Calculated properties

| crystal | space group | method | result |
|---|---|---|---|
| Ti2CN | P63/mmc | r2SCAN | phonon-limited resistivity at 300 K 29.3 μΩ cm |
| AuLi4NI2 | Immm | DD-r²SCANH | calculated band gap 2.72 eV |
| Sn2AuNi3 | P-3m1 | MS0 | volume 14.4 Å³/atom |
| LiMn3S4F2 | P-3m1 | HSE06 | density of states within about 0.2 eV of the Fermi level 0.135 states/eV per atom; spin polarisation near the Fermi level 100 %; largest spin moment on one atom 4.289 μB |